## hexafluorobutadiene adsorbed on GaN(0001), with OH on three in four of the top Ga atoms and H2O on the rest, coverage 0.95 per nm², intact
r2SCAN+rVV10 results
remark: the slab has an unscreened polarization field; the surface is metastable, as it has a lower form; at best metastable, as a reacted form is lower in r2SCAN+rVV10
distortion energy of the surface on adsorption: 0.01 eV
E_def(adsorbate): 0.07 eV
interaction term of the adsorption energy, with adsorbate and surface in their deformed geometries: -0.59 eV
nonlocal vdW term of the adsorption energy: -0.34 eV

## octafluorocyclobutane adsorbed on a free monolayer of WS2, coverage 0.72 per nm², intact
r2SCAN+rVV10 results
distortion energy of the surface on adsorption: 0.00 eV
E_def(adsorbate): 0.00 eV
interaction term of the adsorption energy, with adsorbate and surface in their deformed geometries: -0.34 eV
nonlocal vdW term of the adsorption energy: -0.27 eV

## HfI4(ads) on bare cubic-phase TaN(100), distorted, coverage 0.65 per nm², intact
r2SCAN+rVV10 results
remark: distant slab atoms move, so it may depend on the cell's size; the thin slab distorts; the surface is metastable, as it has a lower form
distortion energy of the surface on adsorption: 1.42 eV
E_def(adsorbate): 2.73 eV
interaction term of the adsorption energy, with adsorbate and surface in their deformed geometries: -8.69 eV
nonlocal vdW term of the adsorption energy: -1.13 eV
ΔZPE of adsorption: 0.02 eV
highest harmonic wavenumber of the adsorbate: 166 cm⁻¹

## atomic N adsorbed on bare ZrN(100), coverage 0.73 per nm²
r2SCAN+rVV10 results
distortion energy of the surface on adsorption: 2.04 eV
interaction term of the adsorption energy, with adsorbate and surface in their deformed geometries: -6.58 eV
nonlocal vdW term of the adsorption energy: -0.04 eV
ΔZPE of adsorption: 0.09 eV
highest harmonic wavenumber of the adsorbate: 608 cm⁻¹

## Ti(OiPr)4 adsorbed on hydroxylated wurtzite ZnO(0001), with 5.6 bridging OH per nm², coverage 0.69 per nm², intact
r2SCAN+rVV10 results
remark: partly dissociated, with a bond stretched by over 18%; the slab has an unscreened polarization field; a bond of the surface opens
distortion energy of the surface on adsorption: 3.12 eV
E_def(adsorbate): 3.06 eV
interaction term of the adsorption energy, with adsorbate and surface in their deformed geometries: -8.90 eV
nonlocal vdW term of the adsorption energy: -1.08 eV

## CH4 adsorbed on fluorinated bixbyite In2O3(111), with 10.1 F per nm², coverage 0.56 per nm², intact
r2SCAN+rVV10 results
remark: one of several forms of this termination
distortion energy of the surface on adsorption: 0.04 eV
E_def(adsorbate): 0.02 eV
interaction term of the adsorption energy, with adsorbate and surface in their deformed geometries: -0.37 eV
nonlocal vdW term of the adsorption energy: -0.15 eV
ΔZPE of adsorption: 0.05 eV
highest harmonic wavenumber of the adsorbate: 3153 cm⁻¹

## F2 on the fluorinated rutile TiO2(110) surface carrying 5.2 terminal and 5.2 bridging F atoms per nm², coverage 0.87 per nm², intact
r2SCAN+rVV10 results
remark: the surface is metastable, as it has a lower form; at best metastable, as a reacted form is lower in r2SCAN+rVV10
distortion energy of the surface on adsorption: 0.00 eV
E_def(adsorbate): 0.00 eV
interaction term of the adsorption energy, with adsorbate and surface in their deformed geometries: -0.16 eV
nonlocal vdW term of the adsorption energy: -0.09 eV
ΔZPE of adsorption: 0.02 eV
highest harmonic wavenumber of the adsorbate: 1035 cm⁻¹

## GaMe3 adsorbed on α-cristobalite SiO2(101) with 4.9 NH2 per nm², coverage 0.61 per nm², intact
r2SCAN+rVV10 results
remark: the surface is metastable, as it has a lower form
distortion energy of the surface on adsorption: 0.27 eV
E_def(adsorbate): 0.24 eV
interaction term of the adsorption energy, with adsorbate and surface in their deformed geometries: -1.66 eV
nonlocal vdW term of the adsorption energy: -0.29 eV

## trisilylamine adsorbed on bare GaAs(110), coverage 0.74 per nm², intact
r2SCAN+rVV10 results
distortion energy of the surface on adsorption: 0.05 eV
E_def(adsorbate): 0.09 eV
interaction term of the adsorption energy, with adsorbate and surface in their deformed geometries: -0.94 eV
nonlocal vdW term of the adsorption energy: -0.37 eV

## adsorption structure of HfI4 on bare, non-hydroxylated m-ZrO2(-111), coverage 0.75 per nm², intact
r2SCAN+rVV10 results
distortion energy of the surface on adsorption: 2.73 eV
E_def(adsorbate): 2.69 eV
interaction term of the adsorption energy, with adsorbate and surface in their deformed geometries: -9.25 eV
nonlocal vdW term of the adsorption energy: -0.88 eV
ΔZPE of adsorption: 0.02 eV
highest harmonic wavenumber of the adsorbate: 190 cm⁻¹

## SiH2(NEt2)2 adsorbed on fluorinated bixbyite Y2O3(111), with 3.1 bridging F per nm², coverage 0.52 per nm², intact
r2SCAN+rVV10 results
distortion energy of the surface on adsorption: 0.49 eV
E_def(adsorbate): 1.75 eV
interaction term of the adsorption energy, with adsorbate and surface in their deformed geometries: -4.27 eV
nonlocal vdW term of the adsorption energy: -0.77 eV

## acetic acid adsorbed on β-Si3N4(0001) with 6.0 Si-H and 6.0 NH per nm², coverage 0.67 per nm², intact
r2SCAN+rVV10 results
distortion energy of the surface on adsorption: 0.03 eV
E_def(adsorbate): 0.01 eV
interaction term of the adsorption energy, with adsorbate and surface in their deformed geometries: -0.60 eV
nonlocal vdW term of the adsorption energy: -0.20 eV